DFT results

theta-phase CuAl2, (101)[010] symmetric tilt GB, Ag on Al site, area per solute atom of 0.92 nm² by r²SCAN (remark: not checked against measurements; a lower structure of the clean boundary exists) -> lowest segregation energy, referenced to a substitutional site in bulk CuAl2 (negative values favour segregation) -0.26 eV